Calculated properties

formula & symmetry & case & method & remark & result \\
\hline
InSbSe3 & R3m & - & rVV10 & - & electron band mass 0.24 mₑ \\
Ti3V3C2N4 & C2/m & biaxially strained by +2.4% in the (001) plane & GGA-PBE & - & density of states within about 0.4 eV of the Fermi energy 0.524 states/eV per atom; energy relative to the unstrained structure 17.59 meV atom⁻¹; ⟨σ∥⟩ (tension positive) 12.10 GPa \\
Ga4AlP5 & R3m & shear strain of +4.5% between the [11-20] and [1-100] directions & r²SCAN & - & electron band mass 0.38 mₑ \\
lithium metaphosphate (LiPO3) & R3m & - & PBE+D3(BJ) & without LO-TO splitting & highest phonon wavenumber at q = 0 (without LO–TO splitting) 1265 cm⁻¹ \\
YSc2InN4 & Pmmm & - & GGA-PBEsol & - & lattice constant a 3.276 Å; cell length b 4.671 Å; c-axis lattice parameter 6.467 Å; ρ 5.866 g/cm^3; average distance from each atom to its closest neighbor 2.293 Å; minimum first-shell distance around N 2.278 Å \\
CsRbAl2Cl6 & F-43m & - & LAK & - & calculated minimum direct energy gap 2.959 eV \\
CuV2S4 & Fd-3m & -1% biaxial strain in the (110) plane & GGA-PBEsol & - & spin polarization near EF 58.15 %; highest spin moment of any atom 1.348 Bohr magnetons; energy relative to the unstrained structure 0.429 meV atom⁻¹; ⟨σ∥⟩ (tension positive) -0.539 GPa \\
lithium hexafluorostannate (Li2SnF6) & P-31m & [11-20] axis strained uniaxially by +1% & GGA-PBE & - & average volume per atom 11 Å³/atom \\